Computed values

We ran PBEsol on HSE06 geometries on the (Sn(Si)–Hᵢ) defect complex in silicon (charge 0, spin 1/2, about C3v symmetry, nucleus: Si with 4 Si at 2.34 to 2.36 Å and 1 H at 2.69 Å, 3.84 Å from the atom with the most spin, mean of 3 alike) (remark: this charge is never the stable one; sensitive to the k-mesh) and found that its spin-up minus spin-down electron count in the atom's Voronoi cell is 0.025 electrons.